DFT-r2SCAN predicts that the (10-1) surface plane of Sc5MoN6 [C2/m, monoclinic] has a workfunction of 2.71 eV.

r²SCAN+rVV10 gives the (112) surface plane of RhZn6 [C2/c, monoclinic] a workfunction of 4.44 eV.

DFT-r2SCAN gives the (01-18) surface plane of Al2Ti5N3 [R-3m, rhombohedral] a workfunction of 3.47 eV.

DFT-r2SCAN predicts that the (0001) surface plane of ErFe2Al [P63/mmc, hexagonal] has a workfunction of 3.18 eV.

DFT-r2SCAN predicts that the (107) surface plane of Fe5Co4 [I4/mmm, tetragonal] has a workfunction of 4.63 eV.

DFT-r2SCAN gives the (0001) surface plane of dihafnium selenide [P63/mmc, hexagonal] a workfunction of 4.91 eV.

DFT-r2SCAN predicts that the (101) surface plane of SrTi2Nb2O6 [P4/mmm, tetragonal] has a workfunction of 3.21 eV.

DFT-r2SCAN predicts that the (110) surface plane of YVB4 [Pbam, orthorhombic] has a workfunction of 3.65 eV.